Simulation summary

* MgSnAsP (I212121): r²SCAN+rVV10 and r²SCAN main Raman peak position 202 cm^-1, percentage contribution of the strongest mode to the total integrated Raman intensity 25, Raman scattering efficiency S of the strongest mode 2000 ×10⁻⁹ per cm per sr, Raman scattering efficiency integrated over the whole spectrum 7900 ×10⁻⁹ per cm per sr, average high-frequency dielectric constant ε∞ 8.83
* SrMg2O3 (Immm), mobile holes (h⁺): HSE06 with spin–orbit coupling largest ratio of power factor to scattering time at room temperature with a thermopower of at least 100 μV/K in magnitude 4.8 ×10¹⁰ W/(m K² s)